Calculated properties

PET-OMAD-S (machine-learned potential) predicts that Zr$_2$RhAu$_6$(010) surface (C2/m) (film thickness 7.7 Å) has a surface energy per unit area of 1.69 J/m2. MACE-MPA-0+D3(BJ) (machine-learned potential) gives SrSO$_3$(010) surface (P2$_1$/m) (film thickness 7.9 Å) a surface energy per unit area of 0.75 J/m2. LDA predicts that RhPd$_5$(101) surface (P4/mmm) (film thickness 10.6 Å) (remark: doubtful: it includes the strain energy of another functional's geometry) has a surface energy per unit area of 2.28 J/m2. PET-OMAD-S (machine-learned potential) predicts that Ta$_3$Mo$_2$Rh(010) surface (Cmmm) (film thickness 13.4 Å) has a surface energy per unit area of 3.30 J/m2. MACE-MPA-0 (machine-learned potential) gives LaYPd$_2$In$_4$(010) surface (Amm2) (film thickness 9.1 Å) a surface energy per unit area of 0.91 J/m2. SCAN+rVV10 predicts that KClF$_2$(11-20) surface (R-3m) (film thickness 8.6 Å) (remark: doubtful: it includes the strain energy of another functional's geometry) has a surface energy per unit area of 0.21 J/m2. GGA-PBEsol predicts that half-Heusler LuPtSb(110) surface (film thickness 9.1 Å) has a surface energy per unit area of 1.35 J/m2. EAM (force field) gives TiW$_3$(110) surface (Fm-3m) (film thickness 6.7 Å) a surface energy per unit area of 2.17 J/m2. r²SCAN gives MgIn$_6$Sn$_2$(10-10) surface (P-3m1) (film thickness 9.0 Å) (remark: doubtful: it includes the strain energy of another functional's geometry) a surface energy per unit area of 0.25 J/m2. r²SCAN predicts that the (010) surface of NaAlAsO4F (C2/c) (8.5 Å film) has a surface energy per unit area of 2.52 J/m2. PET-MAD-S 1.6 (machine-learned potential) gives Y$_3$Rh$_2$In(110) surface (P4/mmm) (film thickness 7.2 Å) a surface energy per unit area of 1.21 J/m2. r²SCAN gives MgHfN$_2$(10-10) surface (R-3m) (film thickness 5.5 Å) (remark: doubtful: it includes the strain energy of another functional's geometry) a surface energy per unit area of 3.55 J/m2.